DFT results

- rock-salt SSr (Fm-3m): LDA electron effective mass 0.38 m_e
- GaN$_4$ScY$_2$ (R-3m): PBEsol electron effective mass 0.30 m_e
- CdPbSe$_2$ (P-4m2): MS2 electron effective mass 0.31 m_e
- AlGaInP$_3$ (P3m1), +2.4% axial strain in the [0001] direction: PBEsol electron effective mass 0.11 m_e
- GaN$_2$Y (P3m1), -0.75% (11-20) biaxial strain: mBJ electron effective mass 0.23 m_e
- MgSe$_2$Zn (P3m1): PBEsol electron effective mass 0.13 m_e
- LiBaAs (P-6m2), at 1 GPa: PBEsol electron effective mass 0.12 m_e
- zinc-blende ZnS (F-43m): rSCAN electron effective mass 0.20 m_e [observed: electron mass = 0.34 m_e (zincblende, average mass at zone centre)]
- MgPb$_2$S$_2$Se (I4/mmm): r2SCAN electron effective mass 0.28 m_e
- MgO$_2$Zn (P4/mmm), shear strain of +4.5% between the [001] and [100] directions: PBE+D3(BJ) electron effective mass 0.23 m_e
- wurtzite CdS: PW91 electron effective mass 0.13 m_e [observed: electron mass = 0.204 m_e]
- Ba3Al3SiGe2H3 (R3): PBEsol electron effective mass 0.24 m_e
- NaCl-type INa: PBEsol electron effective mass 0.26 m_e
- BGaP$_2$ (P-4m2): PBE electron effective mass 0.26 m_e
- N$_3$Rb (P4/mmm): r2SCAN electron effective mass 0.64 m_e
- CaP$_2$Zn$_2$ (P-3m1): BLYP electron effective mass 0.21 m_e
- C$_2$SiTi (P-4m2), +1% (110) biaxial strain: PBEsol electron effective mass 0.49 m_e
- CGe (R-3m), -1.2% axial strain in the [0001] direction: GLLB-SC electron effective mass 0.32 m_e
- CuKNa$_2$O$_2$ (I4mm), at 8 gigapascals: r2SCAN (remark: doubtful) electron effective mass 1.05 m_e
- MgO: PBE electron effective mass 0.33 m_e
- GaP: r2SCAN electron effective mass 0.30 m_e [observed: electron mass = 0.25 m_e (n-type, cyclotron mass, B along [100], pulsed-field cyclotron resonance)]
- AlBNP (P3m1), +1% axial strain in the [11-20] direction: rSCAN electron effective mass 0.42 m_e
- Sr3PbF8 (Pm-3m): PBEsol electron effective mass 1.05 m_e
- CaF$_2$ (Fm-3m), at 4 gigapascals: PBE+D3(BJ) electron effective mass 0.56 m_e
- GaAlP2 (R3m), on the lattice of GaAlAs2: r2SCAN electron effective mass 0.13 m_e
- CaLi$_2$O$_4$Pb (I-42m): PBEsol electron effective mass 0.53 m_e
- BeZnSe2 (R3m), +1.5% biaxial strain in the (0001) plane, other dimensions held: r2SCAN electron effective mass 0.17 m_e
- B$_2$PSb (P-4m2), at 8 gigapascals: rSCAN electron effective mass 0.31 m_e
- Al$_2$As$_2$InP (I-4m2): PBEsol+D3(BJ) (remark: doubtful) electron effective mass 0.33 m_e
- Ga$_2$N$_4$ScY (P4mm), constrained to the YScIn$_2$N$_4$ lattice: SCAN electron effective mass 0.13 m_e
- AgCNO (R3m): PBEsol electron effective mass 0.71 m_e
- LiS$_2$Y (R-3m), constrained to the LiYSe$_2$ lattice: r2SCAN+rVV10 electron effective mass 0.57 m_e